Computed values

amorphous SiO2 bearing 4.1 OH groups per square nanometer, surface O atom (bonded to Si, and to Hf of the adsorbate; 0.4 Å below the adsorbate-free surface's top heavy atom) beside the adsorbed product of the step O-H* + O-Hf(NEtMe)3* → (O)2Hf(NEtMe)2* + HNEtMe (earlier: Hf(NEtMe)4 binds at O-H and loses NEtMe as HNEtMe), surface coverage 0.69 nm⁻²; r²SCAN on r²SCAN+rVV10 geometries (remark: one small patch, and a learned potential made the glass; the surface is metastable, as it has a lower form; the product may have lower forms); ground-state q_Bader(O): -1.48 e; Bader charge of O with the core hole (hole charge included): -0.83 e
bare (-111) surface of monoclinic HfO2, surface O atom (bonded to 2 Hf, and to Mo of the adsorbate; 0.2 Å above the adsorbate-free surface's top heavy atom) beside intact adsorbed MoO2Cl2, surface coverage 0.76 nm⁻²; r²SCAN on r²SCAN+rVV10 geometries; ground-state q_Bader(O): -1.14 e; Bader charge of O with the core hole (hole charge included): -0.74 e
α-alumina in R-3c, complex formed by the O self-interstitial and the O self-interstitial, charge -2, atom: O with 4 Al at 1.86 to 1.91 Å and 5 O at 2.22 to 2.39 Å, part of the defect; DFT-r2SCAN; O Bader charge q (ground state): -1.65 e; shift in the QTAIM atomic charge of O from its value in the defect-free crystal: 0.02 e